{"compound": "B2 MgO", "system": "under 12 GPa", "method": "optB88-vdW", "hole effective mass mh* harmonically averaged over directions [m_e]": 1.286}
{"compound": "KH2I", "space_group": "No. 11", "method": "rev-vdW-DF2", "hole effective mass mh* harmonically averaged over directions [m_e]": 1.445}
{"compound": "R-Nb2O5", "space_group": "No. 12", "system": "under biaxial strain of -2% in the (010) plane", "method": "LAK", "hole effective mass mh* harmonically averaged over directions [m_e]": 1.940}
{"compound": "Ta3NbSn2S12", "space_group": "No. 1", "method": "PBEsol", "hole effective mass mh* harmonically averaged over directions [m_e]": 0.847}
{"compound": "H8NC3Cl", "space_group": "P21/c", "system": "-1.2% uniaxial strain along [010]", "method": "vdW-DF3-opt2", "hole effective mass mh* harmonically averaged over directions [m_e]": 3.538}
{"compound": "ZnSiO3", "space_group": "No. 161", "method": "r²SCAN", "hole effective mass mh* harmonically averaged over directions [m_e]": 2.017}
{"compound": "anti-Ruddlesden–Popper Ca4As2O", "system": "under biaxial strain of +1.5% in the (100) plane", "method": "r²SCAN", "hole effective mass mh* harmonically averaged over directions [m_e]": 0.360, "E(ε) − E(0) [meV/atom]": 4.359, "mean in-plane stress (negative in compression) [GPa]": 2.088}
{"compound": "C4H10Se", "space_group": "P21", "system": "at 2 GPa", "method": "mTASK", "hole effective mass mh* harmonically averaged over directions [m_e]": 4.785}
{"compound": "MgPb2I6", "space_group": "No. 12", "method": "r2SCAN+rVV10", "remark": "doubtful", "hole effective mass mh* harmonically averaged over directions [m_e]": 0.948}
{"compound": "CSe2", "space_group": "No. 136", "method": "SOGGA", "remark": "doubtful", "hole effective mass mh* harmonically averaged over directions [m_e]": 0.967}
{"compound": "AgAuBr4", "space_group": "No. 12", "method": "r2SCAN+D3(BJ)", "remark": "doubtful: the gap is so narrow that the bands may be inverted", "hole effective mass mh* harmonically averaged over directions [m_e]": 0.832}
{"compound": "Si2CN4", "space_group": "No. 41", "system": "ε_[010] = +1%, uniaxial", "method": "r²SCAN", "remark": "doubtful", "hole effective mass mh* harmonically averaged over directions [m_e]": 2.297}
{"compound": "Ti4O4TeS3", "space_group": "No. 107", "method": "r2SCAN+D3(BJ)", "hole effective mass mh* harmonically averaged over directions [m_e]": 0.495, "median ħω of optical transitions [eV]": 2.972}
{"compound": "Ga3AlSe2S2", "space_group": "P3m1", "method": "PBEsol+D3(BJ)", "hole effective mass mh* harmonically averaged over directions [m_e]": 0.471}
{"compound": "LaYAl2O6", "space_group": "No. 44", "system": "under 9 GPa", "method": "PBEsol", "remark": "doubtful", "hole effective mass mh* harmonically averaged over directions [m_e]": 1.018}
{"compound": "CH3N3O2S", "space_group": "No. 2", "method": "LDA", "remark": "doubtful", "hole effective mass mh* harmonically averaged over directions [m_e]": 4.390}
{"compound": "Ba2Mg2Sb3", "space_group": "C2/m", "system": "+0.5% uniaxial strain along [001]", "method": "r²SCAN", "hole effective mass mh* harmonically averaged over directions [m_e]": 0.447, "E(ε) − E(0) [meV/atom]": 0.150, "axial stress under uniaxial loading (tensile positive) [GPa]": 0.315}
{"compound": "LiKSO4", "space_group": "No. 82", "method": "PBEsol", "remark": "doubtful", "hole effective mass mh* harmonically averaged over directions [m_e]": 7.516}
{"compound": "BaSrScSbO6", "space_group": "R3", "system": "on the lattice of BaSrScBiO6", "method": "PBEsol", "remark": "doubtful", "hole effective mass mh* harmonically averaged over directions [m_e]": 2.171}
{"compound": "S", "space_group": "No. 154", "system": "under 0.5 GPa", "method": "PBEsol+D3(BJ)", "hole effective mass mh* harmonically averaged over directions [m_e]": 1.606}
{"compound": "O", "space_group": "No. 166", "system": "under 1.5 GPa", "method": "rev-vdW-DF2", "remark": "doubtful", "hole effective mass mh* harmonically averaged over directions [m_e]": 3.381}
{"compound": "C6H4BrNO3", "space_group": "No. 14", "system": "under 1 GPa", "method": "rVV10", "hole effective mass mh* harmonically averaged over directions [m_e]": 1.262}
{"compound": "C9H5F3MoO3", "space_group": "P1", "system": "at 8 GPa", "method": "optB86b-vdW", "remark": "doubtful", "hole effective mass mh* harmonically averaged over directions [m_e]": 4.631}
{"compound": "Ca5Te4Se", "space_group": "No. 12", "method": "r²SCAN", "hole effective mass mh* harmonically averaged over directions [m_e]": 0.382}
{"compound": "NaHTe", "space_group": "No. 129", "method": "r2SCAN+D4", "hole effective mass mh* harmonically averaged over directions [m_e]": 0.863}
{"compound": "Ba5P2OSe", "space_group": "P4/mmm", "method": "r²SCAN", "hole effective mass mh* harmonically averaged over directions [m_e]": 0.389, "isotropic shear modulus μ (Hill approximation) [GPa]": 23.46, "Hill Young's modulus EH [GPa]": 59.10, "stiffness matrix element C11 [GPa]": 85.21, "stiffness matrix element C12 [GPa]": 17.97}
{"compound": "K2Li2HfS4", "space_group": "No. 12", "method": "HSE06", "remark": "doubtful", "hole effective mass mh* harmonically averaged over directions [m_e]": 0.719}
{"compound": "β-BeO", "system": "ε_[100] = -1%, uniaxial", "method": "LDA", "hole effective mass mh* harmonically averaged over directions [m_e]": 1.191}
{"compound": "Li2TeS4", "space_group": "No. 121", "method": "optPBE-vdW", "remark": "doubtful", "hole effective mass mh* harmonically averaged over directions [m_e]": 0.721}
{"compound": "C3I3Sb3", "space_group": "R-3c", "system": "at 3 GPa", "method": "r2SCAN+rVV10", "hole effective mass mh* harmonically averaged over directions [m_e]": 0.729}
{"compound": "Al8C2S7O", "space_group": "Cm", "method": "PBEsol", "hole effective mass mh* harmonically averaged over directions [m_e]": 1.032}
{"compound": "Mg2TiSiN4", "space_group": "No. 26", "method": "vdW-DF-cx", "remark": "doubtful", "hole effective mass mh* harmonically averaged over directions [m_e]": 1.216}